| Formula | Space group | Case | Method | Result |
|---|---|---|---|---|
| trigonal Rb₂SnH₆ (rubidium tin hydride) | P3̄m1 | - | PBEsol | calculated smallest valence-to-conduction band gap at the same k-point 1.105 eV |
| monoclinic ordered ZrS₁.₅Te₀.₅ | Pm | - | r2SCAN+D3(BJ) | density 4.437 g cm⁻³; nearest-neighbor distance averaged over all atoms 2.612 Å; lattice parameter a 6.264 Å; b lattice parameter 3.745 Å; c-axis length 6.482 Å; conventional unit-cell parameter β 90.69 ° |
| Sc2N | P-3m1 | - | PBEsol | formation enthalpy -1.36 eV/atom |
| triclinic ordered Al₀.₅In₀.₅GaS₂Se | P1 | +0.8% uniaxial strain along [010] | MACE-MPA-0 (machine-learned potential) | V/N 25.3 Å3/atom |
| orthorhombic Ba₂Tl₂O₅ (barium thallium oxide) | Ima2 | - | HSE06 | calculated bandgap energy 0.00 eV |
| tetragonal Ru-Ga compound Ru₂Ga₃ | I4/mmm | -0.75% uniaxial strain along [100] | r²SCAN | electronic DOS in a window of about ±0.2 eV centered on the Fermi energy 0.338 states/eV per atom; energy difference ΔE with respect to the unstrained lattice 0.573 meV/atom; σ_uniaxial (tensile > 0) -1.789 GPa |
| zinc-blende Si₀.₅Ge₀.₅ | - | +1.5% uniaxial strain along [110] | Tersoff (force field) | energy difference ΔE with respect to the unstrained lattice 2.168 meV/atom; σ_uniaxial (tensile > 0) 2.183 GPa |
| rhombohedral CdHgZn₅S₇ (cadmium mercury zinc sulfide) | R3m | - | r²SCAN | formation enthalpy -0.83 eV/atom |
| orthorhombic MgAg₂SiSe₄ | Pmn2₁ | - | DD-r2SCANH | calculated bandgap energy 2.39 eV |
| tetragonal La₂BiSb (lanthanum bismuth antimonide) | P4/mmm | - | PET-OMat-S (machine-learned potential) | C44 14.06 GPa; ν (Hill average) 0.283; longitudinal acoustic velocity (polycrystalline average) 3.378 km/s; shear sound speed (polycrystalline) 1.858 km/s; Debye temperature from elastic constants 186.6 K |
| rhombohedral AsAt₃ | R3̄ | at 1.5 GPa | rVV10 | calculated bandgap energy 1.17 eV |
| cubic Zr-Co-Pt-Zn compound ZrCoPtZn | F4̄3m | - | HSE06 | calculated bandgap energy 0.00 eV |